Relaxed structures from a DFT study of Bi on P's site at the In core of the 30° Shockley partial in InP (F-43m)

They can include metastable forms and reference structures, such as a clean host or a free molecule. Learned potentials proposed many of the starting structures, and made any amorphous part.

The defect in the dipole's cell (BiIn288P287, charge +3, net moment 1 μB), relaxed in r2SCAN:
576
Lattice="22.3452 -20.4671 0.9988 21.172 20.4671 -0.9253 0 0 16.707" pbc="T T T"
P 13.02 9.752 -0.38
P 27.511 9.79 -0.251
In 15.441 10.614 -0.27
In 29.908 10.646 -0.336
P 15.472 13.184 -0.252
P 17.896 6.385 -0.221
P 25.14 6.379 -0.182
In 20.31 7.227 -0.184
In 27.533 7.244 -0.241
P 20.285 9.782 -0.206
In 22.696 10.629 -0.2
P 22.702 13.184 -0.166
In 17.9 14.029 -0.174
In 25.106 14.039 -0.2
P 22.806 2.967 -0.094
In 17.966 3.833 -0.147
In 25.198 3.829 -0.115
P 17.998 16.593 -0.066
P 25.135 16.591 -0.12
In 20.419 17.468 -0.058
In 15.861 0.437 0.039
In 22.942 0.416 0.048
P 13.524 -0.483 0.141
P 25.549 -3.843 0.223
In 20.698 -2.983 0.177
In 13.549 -3.035 0.291
In 27.954 -3.002 0.275
P 30.524 -7.246 0.403
P 32.97 -3.767 0.431
In 11.178 -6.562 0.481
In 32.942 -6.37 0.501
P 11.228 -4.051 0.491
P 8.741 -7.284 0.62
In 6.352 -3.008 0.735
In 35.423 -3.012 0.817
P 6.393 -0.447 0.869
In 4.061 0.467 0.986
P 35.714 -0.44 1.149
P 42.943 -0.437 1.089
In 40.556 0.436 1.151
P 4.41 3 1.238
In 6.864 3.826 1.302
P 6.923 6.383 1.421
In 35.99 3.955 1.475
P 35.981 6.48 1.54
P 9.976 -0.64 1.629
In 33.55 0.681 1.603
In 9.363 7.189 1.621
P 11.895 2.913 1.72
P 33.57 3.162 1.701
In 31.145 7.293 1.718
P 31.137 9.83 1.736
In 11.798 10.641 1.674
P 14.252 6.366 1.776
P 28.755 6.422 1.848
P 16.659 9.78 1.829
In 26.305 10.638 1.844
In 14.306 3.81 1.852
In 28.776 3.882 1.908
P 21.523 6.377 1.912
In 16.671 7.22 1.858
In 23.927 7.23 1.904
P 23.904 9.782 1.886
In 19.078 10.624 1.884
P 19.099 13.185 1.915
P 26.307 13.188 1.873
In 21.514 14.04 1.931
P 19.183 2.973 1.962
P 26.413 2.974 1.981
In 21.588 3.825 1.982
P 21.583 16.598 2.024
In 23.992 17.469 1.996
P 24.183 -0.44 2.138
P 31.39 -0.432 2.127
In 12.246 0.404 2.144
In 19.347 0.426 2.144
In 26.571 0.426 2.122
In 21.954 -16.612 2.236
P 16.951 -0.431 2.189
P 19.536 -17.476 2.277
P 22.011 -14.057 2.326
In 24.431 -13.208 2.336
In 21.995 -6.39 2.343
P 21.918 -3.836 2.273
In 17.099 -2.981 2.299
In 24.322 -2.993 2.291
In 17.226 -13.165 2.382
P 17.207 -10.622 2.418
P 24.449 -10.649 2.371
In 19.619 -9.782 2.371
In 26.871 -9.811 2.42
P 19.585 -7.232 2.357
P 26.861 -7.245 2.393
In 14.754 -6.399 2.443
P 14.707 -3.847 2.406
P 29.242 -3.833 2.377
In 29.282 -6.407 2.472
In 9.966 -3.102 2.473
In 31.671 -3.003 2.458
P 31.728 -10.699 2.569
In 12.376 -9.805 2.56
P 12.358 -7.263 2.605
P 34.166 -7.241 2.613
In 7.535 -6.435 2.715
In 36.599 -6.424 2.823
P 7.565 -3.887 2.772
In 7.827 0.427 2.798
P 36.656 -3.846 2.909
In 39.106 -3.014 3.001
P 2.969 -0.439 3.092
In 0.585 0.438 3.145
P 39.299 -0.448 3.21
In 36.949 0.485 3.272
P 8.138 2.925 3.374
P 37.11 3.023 3.545
In 10.597 3.714 3.747
P 10.587 6.299 3.732
In 34.782 7.289 3.653
In 32.319 3.961 3.809
P 32.365 6.481 3.799
In 13.004 7.195 3.841
P 13.011 9.773 3.78
In 29.925 10.663 3.834
In 27.536 7.266 3.935
P 27.521 9.81 3.925
In 15.434 10.624 3.904
P 15.459 13.196 3.923
P 15.532 2.958 3.974
P 29.988 3.012 3.996
In 17.953 3.813 4.035
P 17.891 6.37 3.958
P 25.146 6.387 3.992
In 20.306 7.219 3.995
P 20.291 9.776 3.971
In 22.702 10.632 3.978
P 22.721 13.19 4.008
In 17.888 14.033 3.999
In 25.128 14.053 3.976
P 22.809 2.972 4.08
In 25.198 3.837 4.059
P 17.948 16.598 4.088
P 25.204 16.613 4.052
In 20.376 17.461 4.111
P 27.78 -0.453 4.232
P 20.584 -0.437 4.22
In 15.664 0.416 4.24
In 22.971 0.424 4.211
In 30.128 0.478 4.184
P 23.134 -17.474 4.323
In 25.56 -16.614 4.332
In 18.361 -16.596 4.376
P 25.63 -14.058 4.429
In 20.814 -13.194 4.42
P 23.21 -7.24 4.438
In 18.378 -6.392 4.448
P 18.31 -3.841 4.381
P 25.562 -3.844 4.389
In 20.705 -2.988 4.352
In 27.977 -3.01 4.436
P 13.224 -0.439 4.369
P 18.397 -14.045 4.461
In 28.057 -13.219 4.5
P 28.089 -10.655 4.52
P 20.817 -10.64 4.457
In 16.005 -9.789 4.519
In 23.234 -9.797 4.455
P 15.974 -7.244 4.515
In 25.627 -6.405 4.469
In 13.477 -2.987 4.473
P 13.601 -10.647 4.615
In 30.516 -9.822 4.637
P 30.525 -7.242 4.58
P 32.981 -3.779 4.57
In 11.114 -6.352 4.666
In 32.949 -6.379 4.679
P 11.059 -3.766 4.685
P 8.736 -7.257 4.795
In 6.445 -3 4.902
In 35.427 -3.018 4.999
P 6.737 -0.442 4.991
In 4.295 0.427 5.126
P 35.69 -0.44 5.337
P 42.862 -0.444 5.267
In 40.482 0.438 5.329
P 4.449 2.979 5.402
In 6.889 3.81 5.458
P 6.934 6.372 5.583
In 35.987 3.943 5.664
P 35.979 6.471 5.733
In 9.367 7.189 5.79
In 11.799 10.644 5.848
In 33.532 0.678 5.861
P 11.845 2.878 5.925
P 33.564 3.161 5.893
P 14.239 6.341 5.944
In 31.139 7.298 5.901
P 31.134 9.834 5.909
In 14.278 3.778 6.035
P 28.751 6.423 6.016
In 16.66 7.208 6.031
P 16.655 9.772 5.995
In 26.304 10.632 6.023
P 19.19 2.973 6.137
In 28.766 3.883 6.075
P 21.526 6.376 6.089
In 23.93 7.227 6.081
P 23.902 9.779 6.065
In 19.075 10.62 6.053
P 19.101 13.181 6.078
P 26.301 13.181 6.058
In 21.517 14.039 6.099
In 24 17.478 6.144
P 26.404 2.973 6.153
In 21.594 3.824 6.16
P 21.591 16.599 6.169
P 16.972 -0.44 6.288
P 24.161 -0.444 6.318
P 31.363 -0.44 6.301
In 19.363 0.425 6.28
In 26.544 0.424 6.298
In 21.938 -16.609 6.414
P 19.518 -17.478 6.455
P 22.002 -14.055 6.503
In 24.421 -13.202 6.514
P 24.444 -10.645 6.547
P 19.581 -7.234 6.541
In 21.992 -6.395 6.522
P 14.709 -3.856 6.533
P 21.911 -3.84 6.45
P 29.234 -3.837 6.549
In 17.099 -2.989 6.458
In 24.313 -2.997 6.452
In 17.222 -13.168 6.564
P 17.204 -10.624 6.604
In 19.617 -9.785 6.551
In 26.868 -9.811 6.6
P 26.857 -7.247 6.57
In 14.759 -6.406 6.601
In 29.278 -6.411 6.648
In 31.664 -3.011 6.583
In 12.107 0.396 6.564
P 31.73 -10.699 6.742
In 12.375 -9.809 6.695
P 12.36 -7.269 6.693
P 34.164 -7.239 6.796
In 7.53 -6.45 6.903
In 9.931 -3.102 6.915
In 36.595 -6.415 7.006
P 7.534 -3.906 6.994
P 36.642 -3.836 7.104
In 39.096 -3.012 7.18
P 2.997 -0.427 7.175
In 7.684 0.441 7.224
In 0.605 0.438 7.253
P 39.27 -0.446 7.407
In 36.908 0.478 7.495
P 8.093 2.958 7.575
P 9.934 -0.631 7.739
P 37.102 3.018 7.734
In 34.769 7.319 7.835
In 10.564 3.729 7.942
P 10.578 6.307 7.908
P 13.023 9.749 7.936
In 32.325 3.957 8.01
P 32.36 6.486 7.978
In 13.005 7.179 8.009
In 29.908 10.644 8.011
P 15.559 2.968 8.147
P 17.896 6.384 8.132
In 27.534 7.242 8.119
P 20.286 9.781 8.148
P 27.512 9.788 8.104
In 15.439 10.619 8.073
P 15.471 13.19 8.09
P 29.976 3.043 8.161
In 17.968 3.833 8.207
In 25.199 3.826 8.242
P 25.14 6.377 8.172
In 20.311 7.226 8.171
In 22.697 10.629 8.155
P 22.702 13.184 8.186
In 17.901 14.029 8.167
In 25.107 14.039 8.153
P 18.003 16.593 8.229
P 25.135 16.591 8.23
In 30.094 0.519 8.327
P 22.806 2.966 8.261
In 20.422 17.468 8.27
P 20.542 -0.433 8.404
P 27.757 -0.448 8.393
In 15.863 0.437 8.394
In 22.942 0.415 8.395
P 23.142 -17.476 8.484
In 25.57 -16.618 8.489
In 20.698 -2.984 8.53
P 13.525 -0.483 8.495
In 18.35 -16.601 8.557
P 25.632 -14.062 8.594
P 18.395 -14.05 8.64
In 20.81 -13.199 8.6
P 20.816 -10.646 8.634
In 23.231 -9.803 8.634
P 23.207 -7.247 8.615
In 18.366 -6.384 8.627
In 25.622 -6.412 8.646
P 25.529 -3.853 8.553
P 18.294 -3.831 8.561
In 13.55 -3.035 8.646
In 27.926 -3.007 8.584
In 28.063 -13.235 8.667
P 28.089 -10.667 8.695
In 15.992 -9.778 8.698
P 15.957 -7.229 8.696
P 32.972 -3.768 8.697
P 13.576 -10.606 8.793
In 30.518 -9.834 8.814
P 30.523 -7.251 8.753
In 11.178 -6.563 8.834
P 11.229 -4.051 8.846
In 32.94 -6.37 8.859
P 8.741 -7.286 8.97
In 6.353 -3.009 9.087
In 35.417 -2.966 9.196
P 6.393 -0.447 9.218
In 4.061 0.465 9.333
P 42.943 -0.437 9.423
In 40.555 0.434 9.476
P 35.63 -0.404 9.559
P 4.409 2.997 9.589
In 6.863 3.821 9.654
In 35.958 3.941 9.844
P 6.92 6.376 9.773
P 35.977 6.471 9.898
P 9.975 -0.64 9.983
In 9.361 7.179 9.973
In 11.812 10.599 10.004
P 11.894 2.913 10.072
P 33.547 3.16 10.084
P 14.248 6.368 10.122
In 31.134 7.311 10.075
P 31.133 9.845 10.088
In 14.305 3.812 10.203
P 28.756 6.408 10.201
In 16.669 7.22 10.208
P 16.655 9.781 10.174
P 23.904 9.781 10.241
In 19.075 10.627 10.234
In 26.306 10.637 10.2
P 26.306 13.188 10.228
P 19.185 2.974 10.317
P 26.415 2.971 10.336
In 21.591 3.823 10.339
In 28.788 3.862 10.282
P 21.524 6.376 10.267
In 23.93 7.228 10.261
P 19.096 13.189 10.262
In 21.513 14.042 10.281
In 23.988 17.468 10.344
P 31.256 -0.373 10.429
P 21.576 16.601 10.364
P 16.954 -0.429 10.544
P 24.168 -0.447 10.49
In 12.246 0.404 10.498
In 19.353 0.426 10.5
In 26.551 0.421 10.473
In 33.531 0.677 10.496
P 19.534 -17.479 10.622
In 21.95 -16.615 10.583
P 21.92 -3.839 10.624
In 24.326 -2.999 10.64
In 31.497 -2.909 10.564
P 22.007 -14.061 10.678
In 17.219 -13.169 10.738
In 24.426 -13.215 10.688
P 24.44 -10.657 10.723
In 19.617 -9.785 10.724
P 26.849 -7.259 10.746
P 19.583 -7.234 10.71
In 21.993 -6.393 10.696
P 29.148 -3.858 10.693
In 17.103 -2.98 10.655
P 17.205 -10.624 10.772
In 26.861 -9.822 10.772
In 14.755 -6.397 10.798
In 29.272 -6.429 10.818
P 14.71 -3.845 10.761
In 9.964 -3.102 10.828
P 31.728 -10.712 10.922
In 12.376 -9.801 10.917
P 34.189 -7.298 10.937
P 12.358 -7.259 10.96
In 7.535 -6.436 11.067
P 7.562 -3.887 11.126
In 36.608 -6.427 11.175
P 36.737 -3.852 11.225
In 7.823 0.424 11.152
In 39.172 -3.021 11.319
P 2.97 -0.44 11.439
In 0.586 0.435 11.486
P 39.371 -0.46 11.552
In 37.024 0.456 11.599
P 8.136 2.921 11.728
P 37.126 3.008 11.885
In 34.78 7.296 12.008
In 10.595 3.71 12.1
P 10.585 6.294 12.086
P 13.01 9.76 12.135
In 32.342 4.013 12.181
P 32.352 6.526 12.158
In 13.005 7.186 12.194
In 29.922 10.669 12.19
P 15.53 2.963 12.328
P 17.888 6.372 12.31
P 25.149 6.383 12.348
In 20.304 7.222 12.348
In 27.542 7.256 12.291
P 20.286 9.781 12.324
P 27.523 9.804 12.28
In 15.433 10.613 12.255
In 22.698 10.635 12.331
P 15.469 13.184 12.269
In 25.125 14.055 12.33
P 22.814 2.97 12.436
P 30.015 3 12.357
In 17.952 3.815 12.389
In 25.205 3.831 12.418
P 22.716 13.194 12.362
In 17.894 14.034 12.353
P 17.965 16.597 12.442
P 25.194 16.614 12.407
In 20.389 17.458 12.464
P 27.735 -0.454 12.595
P 20.588 -0.437 12.577
In 15.665 0.421 12.594
In 22.977 0.421 12.574
In 30.087 0.443 12.571
P 23.13 -17.478 12.67
In 18.36 -16.595 12.722
In 25.555 -16.623 12.683
P 25.554 -3.851 12.745
P 18.317 -3.839 12.736
In 20.715 -2.989 12.708
P 13.225 -0.437 12.722
P 25.62 -14.069 12.782
P 18.401 -14.044 12.812
In 20.815 -13.195 12.773
P 20.816 -10.641 12.811
In 23.232 -9.799 12.809
P 23.207 -7.243 12.792
In 18.38 -6.39 12.802
In 25.624 -6.41 12.824
Bi 33.027 -3.735 12.845
In 13.477 -2.985 12.827
In 27.965 -3.002 12.796
In 28.046 -13.239 12.853
P 28.067 -10.68 12.873
In 16.008 -9.785 12.873
P 30.491 -7.295 12.932
P 15.977 -7.24 12.869
P 13.605 -10.64 12.969
In 30.492 -9.864 12.99
In 32.95 -6.58 13.035
In 11.114 -6.35 13.021
P 11.059 -3.764 13.039
P 8.735 -7.252 13.149
In 6.438 -3.002 13.256
P 6.731 -0.443 13.345
In 35.71 -2.933 13.377
In 4.288 0.424 13.481
P 42.893 -0.448 13.621
P 35.854 -0.393 13.719
In 40.523 0.44 13.677
In 33.562 0.646 13.694
P 4.444 2.976 13.756
In 6.886 3.804 13.813
P 6.931 6.365 13.938
In 35.981 3.93 13.993
P 35.985 6.463 14.078
In 9.364 7.179 14.146
P 33.58 3.121 14.215
In 11.808 10.602 14.224
P 11.843 2.879 14.28
P 14.234 6.345 14.306
In 31.133 7.316 14.261
P 31.132 9.849 14.269
In 14.276 3.782 14.391
In 28.787 3.867 14.424
P 21.525 6.377 14.441
P 28.755 6.413 14.375
In 16.657 7.208 14.386
In 23.93 7.228 14.433
P 16.651 9.772 14.353
P 23.901 9.78 14.416
In 19.072 10.622 14.41
In 26.304 10.632 14.374
P 19.098 13.184 14.439
P 26.299 13.181 14.41
P 19.19 2.974 14.49
P 26.416 2.972 14.515
In 21.594 3.824 14.512
In 21.514 14.041 14.456
P 21.582 16.601 14.538
In 23.993 17.477 14.504
P 16.973 -0.438 14.641
In 19.364 0.426 14.635
P 24.168 -0.444 14.687
P 31.431 -0.359 14.659
In 26.551 0.423 14.678
P 19.525 -17.473 14.802
In 21.942 -16.609 14.766
P 21.922 -3.838 14.81
In 17.102 -2.987 14.81
In 24.328 -2.997 14.819
P 22.005 -14.054 14.856
In 17.224 -13.169 14.913
In 24.423 -13.201 14.868
P 24.444 -10.644 14.901
In 19.619 -9.784 14.905
P 19.584 -7.232 14.895
P 26.86 -7.245 14.924
In 21.995 -6.393 14.878
P 14.711 -3.854 14.886
P 29.2 -3.832 14.927
In 12.106 0.397 14.917
P 17.208 -10.624 14.957
In 12.376 -9.806 15.048
In 26.866 -9.81 14.954
P 12.361 -7.266 15.047
In 14.76 -6.404 14.954
In 29.285 -6.407 15.004
P 31.728 -10.712 15.097
In 31.581 -2.905 15.088
P 34.183 -7.293 15.179
In 7.528 -6.449 15.259
P 7.531 -3.905 15.348
In 9.929 -3.101 15.267
In 36.61 -6.444 15.353
P 36.735 -3.87 15.497
P 2.998 -0.428 15.537
In 39.162 -3.014 15.565
In 0.606 0.438 15.62
In 7.68 0.44 15.579
P 39.34 -0.448 15.767
In 37.001 0.515 15.832
P 8.091 2.957 15.931
P 9.933 -0.63 16.092
P 37.126 3.044 16.078
In 34.776 7.318 16.174
In 10.562 3.729 16.298
In 32.346 3.949 16.304
P 10.577 6.307 16.267
P 32.369 6.479 16.322
In 13.003 7.181 16.378
P 15.558 2.969 16.501
P 29.997 3.044 16.533
In 30.155 0.515 16.702
P 23.141 -17.475 16.841
In 25.569 -16.617 16.844
P 20.542 -0.432 16.76
P 27.807 -0.442 16.765
In 18.372 -16.588 16.908
P 25.633 -14.061 16.948
P 18.295 -3.831 16.914
P 18.405 -14.04 16.991
In 20.819 -13.192 16.953
In 28.063 -13.232 17.021
P 28.09 -10.664 17.048
P 20.822 -10.639 16.989
In 15.994 -9.777 17.049
In 23.237 -9.796 16.989
P 15.958 -7.228 17.049
P 23.214 -7.24 16.97
In 18.367 -6.384 16.98
In 25.63 -6.403 17
P 13.579 -10.608 17.144
In 30.518 -9.829 17.165
